Calculated properties

Q: What does PBEsol, with faces that a learned potential relaxed and DFT didn't give for K3LaIrO6 (R-3c)?
A: The nanoparticle formation energy ΔEf at a size of 5 nm, using slab models relaxed only with a machine-learned interatomic potential is -1.658 eV atom⁻¹.

Q: What does r2SCAN+rVV10, with faces that a learned potential relaxed and DFT didn't give for NaZnGa3GeTe4 (No. 198)?
A: The nanoparticle formation energy ΔEf at a size of 5 nm, using slab models relaxed only with a machine-learned interatomic potential is -0.334 eV atom⁻¹.

Q: What does r2SCAN+rVV10, with faces that a learned potential relaxed and DFT didn't give for Sr3Cu2Sn2P4 (No. 166)?
A: The nanoparticle formation energy ΔEf at a size of 5 nm, using slab models relaxed only with a machine-learned interatomic potential is -0.689 eV atom⁻¹.

Task: estimate the r2SCAN+rVV10, with faces that a learned potential relaxed and DFT didn't result for low-BaSi2O5.
Answer: nanoparticle formation energy ΔEf at a size of 5 nm, using slab models relaxed only with a machine-learned interatomic potential -3.093 eV atom⁻¹

Q: What does r2SCAN, with faces that a learned potential relaxed and DFT didn't give for ordered Na0.5Li0.5Sr2Co8Al6Si2 (No. 123)?
A: The nanoparticle formation energy ΔEf at a size of 5 nm, using slab models relaxed only with a machine-learned interatomic potential is -0.299 eV atom⁻¹.

Q: What does r2SCAN+U, with faces that a learned potential relaxed and DFT didn't give for ZnNi12O6(OH)10F4 (C2/m) (face: (3 1 2))?
A: The nanoparticle formation energy ΔEf at a size of 5 nm, using slab models relaxed only with a machine-learned interatomic potential is -1.319 eV atom⁻¹.

Q: What does r2SCAN, with faces that a learned potential relaxed and DFT didn't give for CaDyCo2Si2 (No. 129)?
A: The nanoparticle formation energy ΔEf at a size of 5 nm, using slab models relaxed only with a machine-learned interatomic potential is -0.420 eV atom⁻¹.

Q: What does r2SCAN+rVV10, with faces that a learned potential relaxed and DFT didn't give for K2Ca4AuSnSb2 (No. 139)?
A: The nanoparticle formation energy ΔEf at a size of 5 nm, using slab models relaxed only with a machine-learned interatomic potential is -0.735 eV atom⁻¹.

Task: estimate the r2SCAN, with faces that a learned potential relaxed and DFT didn't result for Ta4SbSe (No. 51).
Answer: nanoparticle formation energy ΔEf at a size of 5 nm, using slab models relaxed only with a machine-learned interatomic potential -0.157 eV atom⁻¹

Q: What does r2SCAN, with faces that a learned potential relaxed and DFT didn't give for Nd5GaGe2O13 (No. 11)?
A: The nanoparticle formation energy ΔEf at a size of 5 nm, using slab models relaxed only with a machine-learned interatomic potential is -2.878 eV atom⁻¹.

Q: What does r2SCAN+rVV10, with faces that a learned potential relaxed and DFT didn't give for Bi12NbO20 (No. 197)?
A: The nanoparticle formation energy ΔEf at a size of 5 nm, using slab models relaxed only with a machine-learned interatomic potential is -1.419 eV atom⁻¹.

Task: estimate the r2SCAN, with faces that a learned potential relaxed and DFT didn't result for Li2Zr4O3 (No. 166).
Answer: nanoparticle formation energy ΔEf at a size of 5 nm, using slab models relaxed only with a machine-learned interatomic potential -1.775 eV atom⁻¹

Q: What does r2SCAN+rVV10, with faces that a learned potential relaxed and DFT didn't give for CsNb6P3S6 (No. 189)?
A: The nanoparticle formation energy ΔEf at a size of 5 nm, using slab models relaxed only with a machine-learned interatomic potential is -1.141 eV atom⁻¹.

Q: What does r2SCAN, with faces that a learned potential relaxed and DFT didn't give for Ca3GaN3 (No. 176)?
A: The nanoparticle formation energy ΔEf at a size of 5 nm, using slab models relaxed only with a machine-learned interatomic potential is -0.820 eV atom⁻¹.

Task: estimate the r2SCAN+rVV10, with faces that a learned potential relaxed and DFT didn't result for BaCuP (P213).
Answer: nanoparticle formation energy ΔEf at a size of 5 nm, using slab models relaxed only with a machine-learned interatomic potential -0.737 eV atom⁻¹

Task: estimate the r2SCAN, with faces that a learned potential relaxed and DFT didn't result for Ti4AlPbC2 (No. 194) (face: (0 0 1)).
Answer: nanoparticle formation energy ΔEf at a size of 5 nm, using slab models relaxed only with a machine-learned interatomic potential -0.477 eV atom⁻¹

Q: What does r2SCAN+rVV10, with faces that a learned potential relaxed and DFT didn't give for CuGaTeSe (No. 24)?
A: The nanoparticle formation energy ΔEf at a size of 5 nm, using slab models relaxed only with a machine-learned interatomic potential is -0.315 eV atom⁻¹.

Q: What does r2SCAN+rVV10, with faces that a learned potential relaxed and DFT didn't give for NaB3As (No. 164)?
A: The nanoparticle formation energy ΔEf at a size of 5 nm, using slab models relaxed only with a machine-learned interatomic potential is -0.064 eV atom⁻¹.

Task: estimate the PBEsol, with faces that a learned potential relaxed and DFT didn't result for full-Heusler Ru2VGe.
Answer: nanoparticle formation energy ΔEf at a size of 5 nm, using slab models relaxed only with a machine-learned interatomic potential -0.113 eV atom⁻¹

Task: estimate the r2SCAN, with faces that a learned potential relaxed and DFT didn't result for Ti4GeC3 (R-3m) (face: (0 1 8)).
Answer: nanoparticle formation energy ΔEf at a size of 5 nm, using slab models relaxed only with a machine-learned interatomic potential -0.718 eV atom⁻¹

Task: estimate the r2SCAN, with faces that a learned potential relaxed and DFT didn't result for Bi3Ga5O12 (Ia-3d).
Answer: nanoparticle formation energy ΔEf at a size of 5 nm, using slab models relaxed only with a machine-learned interatomic potential -1.663 eV atom⁻¹

Q: What does r2SCAN, with faces that a learned potential relaxed and DFT didn't give for Bi4Si3O12 (No. 220)?
A: The nanoparticle formation energy ΔEf at a size of 5 nm, using slab models relaxed only with a machine-learned interatomic potential is -2.066 eV atom⁻¹.

Task: estimate the r2SCAN, with faces that a learned potential relaxed and DFT didn't result for Cs2Mg2PtTiSb2O12 (No. 2).
Answer: nanoparticle formation energy ΔEf at a size of 5 nm, using slab models relaxed only with a machine-learned interatomic potential -1.944 eV atom⁻¹

Task: estimate the r2SCAN, with faces that a learned potential relaxed and DFT didn't result for DyFeSi (No. 129) (face: (0 0 1)).
Answer: nanoparticle formation energy ΔEf at a size of 5 nm, using slab models relaxed only with a machine-learned interatomic potential -0.331 eV atom⁻¹